BEEF-vdW run on SnGe2 (space group Cm, no. 8) (remark: doubtful: the average over energy may be far from the value at the Fermi level itself, and can even change the other way) finished: density of states within about 0.4 eV of the Fermi level = 0.113 states/eV per atom
DFT (r2SCAN) run on Pt4Bi3SbSe4 (space group Cm, no. 8) (remark: doubtful: the average over energy may be far from the value at the Fermi level itself, and can even change the other way) finished: density of states within about 0.4 eV of the Fermi level = 0.411 states/eV per atom
DFT (LDA) run on GaSnBi (space group Cm, no. 8) finished: density of states within about 0.4 eV of the Fermi level = 0.487 states/eV per atom
HISS run on Hf3Nb3B4 (space group Amm2, no. 38) finished: density of states within about 0.4 eV of the Fermi level = 0.464 states/eV per atom, energy of mixing from Nb3B2 and Hf3B2 in the P4/mbm structure = 11.50 meV/atom